DFT results

Task: estimate the PBE result for the (001) surface of AuGa [Pnma] (12.9 Å film).
Answer: mean distance to the nearest neighbour 2.651 Å, distance between the film's outermost nuclei 11.70 Å and shortest distance between two atoms 2.617 Å

Task: estimate the PBE result for the (100) surface of In<sub>2</sub>AlNAs<sub>2</sub> [No. 44] (d<sub>slab</sub> = 7.7 Å).
Answer: mean distance to the nearest neighbour 2.290 Å, distance between the film's outermost nuclei 6.486 Å and shortest distance between two atoms 1.852 Å

Task: estimate the PBEsol result for the (0001) surface of Mn<sub>3</sub>Ir [No. 194] (d<sub>slab</sub> = 8.0 Å) (remark: doubtful).
Answer: mean distance to the nearest neighbour 2.362 Å, distance between the film's outermost nuclei 5.998 Å and shortest distance between two atoms 2.321 Å

Q: What does PBE give for the (11-20) surface of Sr<sub>2</sub>Ag<sub>2</sub>AsPb [No. 187] (d<sub>slab</sub> = 9.4 Å)?
A: The mean distance to the nearest neighbour is 2.867 Å, the distance between the film's outermost nuclei is 8.207 Å and the shortest distance between two atoms is 2.595 Å.